Crystal; Symmetry; Theory; Result
Ca2InPt; P4/mmm; r2SCAN; "quadrupole coupling size (In) 87.2 MHz; highest NQR line (In) 14.5 MHz"
Cl8Ga2InNa; P-3; r2SCAN+rVV10; "quadrupole coupling size (In) 1.02 MHz; highest NQR line (In) 0.170 MHz; field gradient Vzz (Ga) -0.23 ×10²¹ V/m²; field gradient's asymmetry (Ga) 0.00; quadrupole coupling size (Ga) 0.943 MHz; highest NQR line (Ga) 0.472 MHz"
C4KO12Zn3; R32; r2SCAN; "quadrupole coupling size (Zn) 5.85 MHz; highest NQR line (Zn) 1.74 MHz"
As4MnNi; P2/m; r2SCAN; "quadrupole coupling size (Ni) 4.17 MHz; highest NQR line (Ni) 2.20 MHz"
AlHf2V3; R-3m; r2SCAN; "quadrupole coupling size (V) 1.10 MHz; highest NQR line (V) 0.235 MHz; field gradient Vzz (Al) -1.97 ×10²¹ V/m²; field gradient's asymmetry (Al) 0.21; quadrupole coupling size (Al) 6.99 MHz; highest NQR line (Al) 2.08 MHz"
Zr3Pd2In3; P-62m; r2SCAN; "quadrupole coupling size (Pd) 85.1 MHz; highest NQR line (Pd) 25.5 MHz; field gradient Vzz (In) -9.31 ×10²¹ V/m²; field gradient's asymmetry (In) 0.29; quadrupole coupling size (In) 174 MHz; highest NQR line (In) 28.8 MHz"
CsHfNaSe3; Cmcm; r2SCAN+rVV10; "quadrupole coupling size (Na) 0.506 MHz; highest NQR line (Na) 0.269 MHz; field gradient Vzz (Hf) 9.13 ×10²¹ V/m²; field gradient's asymmetry (Hf) 0.34; quadrupole coupling size (Hf) 744 MHz; highest NQR line (Hf) 157 MHz"
Hf4TiZn; P4/mmm; r2SCAN; "quadrupole coupling size (Zn) 4.40 MHz; highest NQR line (Zn) 1.32 MHz"
FH2RbSr; P4/mmm; r2SCAN; "quadrupole coupling size (Sr) 27.0 MHz; highest NQR line (Sr) 4.51 MHz; field gradient Vzz (H) 0.38 ×10²¹ V/m²; field gradient's asymmetry (H) 0.00; quadrupole coupling size (H) 0.026 MHz; highest NQR line (H) 0.020 MHz"
Ni6PdV2; C2/m; r2SCAN; "quadrupole coupling size (Pd) 165 MHz; highest NQR line (Pd) 48.8 MHz"
RbLaCr2O8; P4/nnc; r2SCAN; "quadrupole coupling size (La) 35.0 MHz; highest NQR line (La) 7.51 MHz; field gradient Vzz (Cr) -1.13 ×10²¹ V/m²; field gradient's asymmetry (Cr) 0.00; quadrupole coupling size (Cr) 4.11 MHz; highest NQR line (Cr) 2.06 MHz"
ClSeY; Pmmn; r2SCAN+rVV10; "quadrupole coupling size (Cl) 7.61 MHz; highest NQR line (Cl) 4.07 MHz"
AsLaPt; I41md; r2SCAN; "quadrupole coupling size (As) 63.7 MHz; highest NQR line (As) 32.3 MHz"
Zn3B7O13Cl; R3c; r2SCAN; "quadrupole coupling size (Cl) 5.11 MHz; highest NQR line (Cl) 2.56 MHz"
Au2LaSr2; P4/mbm; r2SCAN; "quadrupole coupling size (La) 26.8 MHz; highest NQR line (La) 5.74 MHz"
CaNaO9P3; P-1; r2SCAN; "quadrupole coupling size (Ca) 2.17 MHz; highest NQR line (Ca) 0.457 MHz"